Simulation summary

harmonic transition-state theory on r2SCAN+rVV10//rev-vdW-DF2 gives CH₃N(C)CH₃* dissociation into N(CH₃)₂* and C* on the Al/Rh-terminated RhAl(110) surface (remark: the same calculation in rev-vdW-DF2 missed its lab check on barriers) a log10 of the forward rate constant in s⁻¹ (200 °C) of -7.2, a log10 of the forward rate constant in s⁻¹ (300 °C) of -3.7, a log10 of the forward rate constant in s⁻¹ (400 °C) of -1.2 and a log10 of the backward rate constant in s⁻¹ (300 °C, per site at unit coverages) of 8.9.

harmonic transition-state theory on optB88-vdW//rev-vdW-DF2 gives Ir(CH₂CHCH₂)(a) → Ir(CH₂CHCH)(a) + H(a) on the Ir(211) facet (remark: the same calculation in rev-vdW-DF2 missed its lab check on barriers) a log10 of the forward rate constant in s⁻¹ (200 °C) of 8.4, a log10 of the forward rate constant in s⁻¹ (300 °C) of 9.2, a log10 of the forward rate constant in s⁻¹ (400 °C) of 9.7 and a log10 of the backward rate constant in s⁻¹ (300 °C, per site at unit coverages) of 5.9.

vdW-DF2 gives WOCl4 adsorbed on bare Ru(0001) (coverage 0.99 per nm², reacted: split into WOCl3 (on Ru) and Cl (on Ru), 1 W-Cl bond opened) (remark: the same calculation in r2SCAN+rVV10 missed its lab check) a reactive adsorption energy from the gas (negative if exothermic) of -3.23 eV.

PBEsol on r2SCAN geometries gives the CTB on (111) in zinc telluride [F-43m, No. 216] (a rotation twin, under 2% tensile biaxial strain in the plane) (remark: not checked against measurements) a fault energy of 14.2 mJ/m².